Simulation summary

Crystal & Space group & Case & Functional & Remark & Result & experiment \\
\hline
TaNb$_{2}$Cr$_{2}$Mo & Cmmm & +2.4% equibiaxial strain in (010) & DFT (PBEsol) & - & near-Fermi-level density of states (DOS, window half-width ≈ 0.2 eV) 0.802 states/eV per atom; strain-induced change in total energy 16.70 meV/atom; average of the two in-plane principal stresses (tension taken as positive) 6.992 GPa & - \\
V3Ir5 & Amm2 & - & DFT (r2SCAN) & - & near-Fermi-level density of states (DOS, window half-width ≈ 0.2 eV) 0.743 states/eV per atom & - \\
Pt4Pd3In & I4/mmm & on the lattice of Pt4Pd3Al & WC & - & near-Fermi-level density of states (DOS, window half-width ≈ 0.2 eV) 1.207 states/eV per atom & - \\
LiCu$_{3}$ & Pm-3m & under +3.6% shear between [110] and [001] & vdW-DF2 & doubtful & near-Fermi-level density of states (DOS, window half-width ≈ 0.2 eV) 0.358 states/eV per atom; average Fermi velocity 7.629 10⁵ m/s & - \\
HfTiC & Fmmm & - & rev-vdW-DF2 & - & near-Fermi-level density of states (DOS, window half-width ≈ 0.2 eV) 0.498 states/eV per atom & - \\
corundum V2O3 & R-3c & -2% biaxial strain in the (10-10) plane & PBEsol+SOC & - & near-Fermi-level density of states (DOS, window half-width ≈ 0.2 eV) 0.363 states/eV per atom; maximum local spin moment 0.993 Bohr magnetons; maximum absolute local orbital moment 0.011 Bohr magnetons & unstrained V2O3 (R-3c): ordered moment = 1.2 μB (for V) \\
Pd$_{4}$AgGaP & P4/mmm & fixed Pd$_{4}$CuGaP cell & r²SCAN+D3(BJ) & - & near-Fermi-level density of states (DOS, window half-width ≈ 0.2 eV) 0.441 states/eV per atom & - \\
Sc2Pd3Sn2 & R3m & - & r²SCAN+D3(BJ) & - & near-Fermi-level density of states (DOS, window half-width ≈ 0.2 eV) 0.633 states/eV per atom & - \\
Sb3Ga2PAs4 & Imm2 & - & hybrid DFT (HSE06) & - & near-Fermi-level density of states (DOS, window half-width ≈ 0.2 eV) 0.226 states/eV per atom & - \\
Au$_{3}$Sn$_{2}$In & P-6m2 & - & DFT (r2SCAN) & - & near-Fermi-level density of states (DOS, window half-width ≈ 0.2 eV) 0.310 states/eV per atom & - \\
PbGe$_{5}$Si$_{2}$ & P3m1 & - & DFT-LDA & - & near-Fermi-level density of states (DOS, window half-width ≈ 0.2 eV) 0.137 states/eV per atom & - \\
Ba$_{2}$Zn$_{2}$SiGa & P-6m2 & - & DFT (r2SCAN) & - & near-Fermi-level density of states (DOS, window half-width ≈ 0.2 eV) 0.526 states/eV per atom; intraband plasma frequency ω$_{p}$ (isotropic average) 3.243 eV; ħω_p,ab 3.947 eV; intraband plasma energy for polarisation parallel to the c axis 0.634 eV; direction-averaged ρλ 25.82 10⁻¹⁶ Ω m²; resistivity–mean free path product in the basal plane 17.70 10⁻¹⁶ Ω m² & - \\
Mo$_{3}$Cu & Pm-3n & - & LDA (VWN) & - & near-Fermi-level density of states (DOS, window half-width ≈ 0.2 eV) 0.772 states/eV per atom & - \\
LiCo$_{2}$Ge & Fm-3m & - & hybrid DFT (HSE06) & - & near-Fermi-level density of states (DOS, window half-width ≈ 0.2 eV) 0.263 states/eV per atom; average Fermi velocity 7.842 10⁵ m/s & - \\
Ca$_{2}$RhPt$_{3}$ & R-3m & - & DFT (r2SCAN) & - & near-Fermi-level density of states (DOS, window half-width ≈ 0.2 eV) 0.376 states/eV per atom & - \\
TaW$_{2}$ & Cmcm & fixed TaNb$_{2}$ cell & r²SCAN+SOC & - & near-Fermi-level density of states (DOS, window half-width ≈ 0.2 eV) 0.478 states/eV per atom & - \\
ordered TiPdCuIn$_{0.5}$Al$_{0.5}$ & P-4m2 & - & hybrid DFT (HSE06) & - & near-Fermi-level density of states (DOS, window half-width ≈ 0.2 eV) 0.359 states/eV per atom & - \\
Ti$_{3}$RePd$_{2}$ & P4/mmm & fixed Ti$_{3}$ReNi$_{2}$ cell & r²SCAN+rVV10 & - & near-Fermi-level density of states (DOS, window half-width ≈ 0.2 eV) 0.893 states/eV per atom & - \\
MoRh & P4/mmm & - & r²SCAN+rVV10 & - & near-Fermi-level density of states (DOS, window half-width ≈ 0.2 eV) 0.499 states/eV per atom; average Fermi velocity 7.455 10⁵ m/s; intraband plasma frequency ω$_{p}$ (isotropic average) 7.541 eV; ħω_p,ab 7.727 eV; intraband plasma energy for polarisation parallel to the c axis 7.155 eV; direction-averaged ρλ 7.238 10⁻¹⁶ Ω m² & - \\
ordered Hf$_{2}$Nb$_{2}$In$_{0.5}$Ga$_{0.5}$ & Cmmm & - & DFT (r2SCAN) & - & near-Fermi-level density of states (DOS, window half-width ≈ 0.2 eV) 0.871 states/eV per atom & - \\
ordered Hf$_{0.5}$Ti$_{0.5}$B$_{2}$ & P6/mmm & - & DFT (r2SCAN) & - & near-Fermi-level density of states (DOS, window half-width ≈ 0.2 eV) 0.120 states/eV per atom; Voigt–Reuss–Hill shear modulus 260.2 GPa; Young's modulus (Voigt–Reuss–Hill average) 585.0 GPa; elastic tensor component C$_{11}$ 649.9 GPa; elastic tensor component C$_{12}$ 59.08 GPa; elastic tensor component C$_{13}$ 116.7 GPa & - \\
Ti$_{2}$WCu & P4/mmm & - & r²SCAN-L & - & near-Fermi-level density of states (DOS, window half-width ≈ 0.2 eV) 1.012 states/eV per atom; average Fermi velocity 3.199 10⁵ m/s & - \\
IrPtCu & P4/nmm & - & r²SCAN-L & - & near-Fermi-level density of states (DOS, window half-width ≈ 0.2 eV) 0.681 states/eV per atom & - \\
D022 titanium trialuminide & - & - & DFT-LDA & - & near-Fermi-level density of states (DOS, window half-width ≈ 0.2 eV) 0.426 states/eV per atom; average Fermi velocity 4.666 10⁵ m/s & - \\
VRh & Cmmm & - & GAM & - & near-Fermi-level density of states (DOS, window half-width ≈ 0.2 eV) 1.028 states/eV per atom; average Fermi velocity 2.289 10⁵ m/s & - \\
Zn$_{3}$Ag & Cmmm & - & r²SCAN+SOC & - & near-Fermi-level density of states (DOS, window half-width ≈ 0.2 eV) 0.239 states/eV per atom; average Fermi velocity 11.32 10⁵ m/s & - \\
hcp Fe & P63/mmc & +1.5% shear strain between [0001] and [1-100] & LDA (VWN) & - & near-Fermi-level density of states (DOS, window half-width ≈ 0.2 eV) 1.194 states/eV per atom; average Fermi velocity 3.768 10⁵ m/s & - \\
TaAu$_{2}$ & P6/mmm & - & WC & - & near-Fermi-level density of states (DOS, window half-width ≈ 0.2 eV) 0.324 states/eV per atom; average Fermi velocity 6.291 10⁵ m/s & - \\
HfTa$_{2}$W$_{3}$ & Cmm2 & - & DFT (r2SCAN) & - & near-Fermi-level density of states (DOS, window half-width ≈ 0.2 eV) 0.848 states/eV per atom; intraband plasma frequency ω$_{p}$ (isotropic average) 5.767 eV; direction-averaged ρλ 8.450 10⁻¹⁶ Ω m² & - \\
Pd3Si & Pm-3m & on the lattice of Ni3Si & DFT (PBEsol) & - & near-Fermi-level density of states (DOS, window half-width ≈ 0.2 eV) 0.252 states/eV per atom; average Fermi velocity 3.450 10⁵ m/s & - \\
YPdGa2 & R-3m & - & vdW-DF3-opt1 & - & near-Fermi-level density of states (DOS, window half-width ≈ 0.2 eV) 0.438 states/eV per atom; average Fermi velocity 5.646 10⁵ m/s & - \\
VCo$_{3}$Al$_{2}$ & P4/mmm & -1.2% axial strain in the [001] direction & LDA (VWN) & - & near-Fermi-level density of states (DOS, window half-width ≈ 0.2 eV) 1.008 states/eV per atom; spin polarization near the Fermi level 35.82 %; maximum local spin moment 0.489 Bohr magnetons & - \\